{"compound": "Sc₂CuAuSn₂", "space_group": "Pm", "method": "r2SCAN meta-GGA", "resistivity × MFP, worst axis [×10⁻¹⁶ Ω m²]": 206}
{"compound": "Rh₄PdBe₅", "space_group": "P4/mmm", "method": "r2SCAN meta-GGA", "ε″ (interband, 3 eV)": 11, "ε″ (interband, 5 eV)": 6.4}
{"compound": "C₄H₈Cl₂N₈Zn", "space_group": "P1̄", "method": "r2SCAN+rVV10", "formation energy per atom [eV atom⁻¹]": -0.33}
{"compound": "WRhPd", "space_group": "Cmcm", "method": "r2SCAN meta-GGA", "EFG tensor eigenvalue Vzz for W [×10²¹ V/m²]": 4.46, "W-site field-gradient asymmetry parameter": 0.08, "EFG tensor eigenvalue Vzz for Rh [×10²¹ V/m²]": 4.44, "Rh-site field-gradient asymmetry parameter": 0.87, "EFG tensor eigenvalue Vzz for Pd [×10²¹ V/m²]": -4.25, "Pd-site field-gradient asymmetry parameter": 0.56}
{"compound": "Ni₃Rh₂B₂", "space_group": "C2/m", "method": "r2SCAN meta-GGA", "spectral width of the hyperbolic regime [eV]": 0.00, "average interband ε₂ between 800 and 2500 nm": 55}
{"compound": "ZrZnGa", "space_group": "P-6m2", "method": "r2SCAN meta-GGA", "n(Zr 4d) per atom summed over filled states": 3.4, "normalized first moment of the occupied Zr 4d projected density of states about EF [eV]": -2.07, "n(Zn 3d) per atom summed over filled states": 9.9, "normalized first moment of the occupied Zn 3d projected density of states about EF [eV]": -7.69, "n(Ga 4s) per atom summed over filled states": 1.2, "normalized first moment of the occupied Ga 4s projected density of states about EF [eV]": -7.27}
{"compound": "ZnCoTe3O8", "space_group": "C2", "method": "r2SCAN+U", "single-crystal elastic constant C46 [GPa]": 3.7}
{"compound": "NaAm(CO₃)₂", "space_group": "Pmc2₁", "method": "r2SCAN shifted to the HSE06 gap", "refractive index na at 589 nm": 1.81, "index of refraction along b at a wavelength of 589 nm": 1.79, "index of refraction along c at a wavelength of 589 nm": 1.64}
{"compound": "Ba₂Gd₂Co₄O₁₁", "space_group": "P2/m", "method": "r2SCAN+U", "magnetic moment per atom [μB per atom]": 0.00}
{"compound": "YbAl₂Ge₂", "space_group": "P3̄m1", "method": "r2SCAN meta-GGA", "real dielectric function ε1(633 nm)": 14, "imaginary permittivity ε″ at 633 nm": 12}
{"compound": "Ca₄Pd₃", "space_group": "R3̄m", "method": "r2SCAN meta-GGA", "real dielectric function ε1(633 nm)": -9.5, "imaginary permittivity ε″ at 633 nm": 11}
{"compound": "Hf₂PtGe₂", "space_group": "C2/m", "method": "r2SCAN meta-GGA", "NN Pt–Ge separation [Å]": 2.45, "NN Hf–Ge separation [Å]": 2.71}
{"compound": "Pt6Zn8Ga", "space_group": "R-3", "method": "r2SCAN meta-GGA", "reflectance trough wavelength [nm]": 530, "dip reflectance [%]": 54}
{"compound": "C12H6N2O2S2", "space_group": "P21/c", "method": "r2SCAN+rVV10", "mean Bader atomic volume of carbon [Å^3]": 9.2, "mean Bader atomic volume of hydrogen [Å^3]": 5.3, "mean Bader atomic volume of oxygen [Å^3]": 18.0, "mean Bader atomic volume of nitrogen [Å^3]": 15.1, "mean Bader atomic volume of sulfur [Å^3]": 24.1}
{"compound": "RbAl₃P₆O₂₀", "space_group": "C222₁", "method": "r2SCAN meta-GGA", "ΔE(VB1–VB2) [eV]": 0.00}
{"compound": "TiNb₂Pd₈", "space_group": "C2/m", "method": "r2SCAN meta-GGA", "electronic density of states at the Fermi level N(EF) [per eV per atom]": 0.57}
{"compound": "SrMg₂Au", "space_group": "Cmcm", "method": "r2SCAN meta-GGA", "bulk modulus B0 [GPa]": 38}
{"compound": "CoRh₃", "space_group": "Imm2", "method": "r2SCAN meta-GGA", "orbital-resolved DOS at EF for Co 3d (eV⁻¹ per Co atom)": 0.99, "orbital-resolved DOS at EF for Rh 4d (eV⁻¹ per Rh atom)": 0.96}
{"compound": "NaAlH4", "space_group": "Cmcm", "method": "r2SCAN+SOC", "r²SCAN bandgap including SOC [eV]": 5.45}
{"compound": "SrMg₈Pd₄", "space_group": "I4/mmm", "method": "r2SCAN meta-GGA", "resistivity × MFP, worst axis [×10⁻¹⁶ Ω m²]": 20.9}
{"compound": "TaO(PO₄)", "space_group": "Pnma", "method": "r2SCAN meta-GGA", "average partial charge on tantalum by Bader partitioning [e]": 3.16, "average partial charge on phosphorus by Bader partitioning [e]": 3.94, "average partial charge on oxygen by Bader partitioning [e]": -1.42}
{"compound": "Ag₂HgSnS₄", "space_group": "I4̄2m", "method": "r2SCAN+rVV10", "bulk modulus B0 [GPa]": 61}
{"compound": "CrRuRhGa", "space_group": "F4̄3m", "method": "r2SCAN meta-GGA", "bulk modulus B0 [GPa]": 229}
{"compound": "C15H15N3O5S", "space_group": "P-1", "method": "r2SCAN+rVV10", "electron effective mass at 9° from the a axis [m₀]": 9.7, "electron effective mass at 10° from the normal to the ab plane [m₀]": 41}